Calculated properties

We ran r²SCAN ΔSCF on r²SCAN+rVV10 geometries on an O atom (in H3OSi; bonded to H and Si, and to Hf of the surface) of the adsorbed product of the step O-SiH2(NEt2)* + H2O → O-SiH2(OH)* + HNEt2 (earlier: SiH2(NEt2)2 binds at O-H and loses NEt2 as HNEt2) on hydroxylated (1̄11) face of monoclinic-phase HfO₂ bearing 2.3 terminal and 2.3 bridging OH groups per square nanometer (θ = 0.76 nm⁻²) (remark: not checked against measurements; the product may have lower forms) and found that its core-level O 1s binding-energy shift (relative to O bonded to 2 H in gaseous H2O) is -2.12 eV, its initial-state part of the O 1s shift (relative to O bonded to 2 H in gaseous H2O) is 0.70 eV and its final-state (screening) part of the O 1s shift (relative to O bonded to 2 H in gaseous H2O) is -2.82 eV.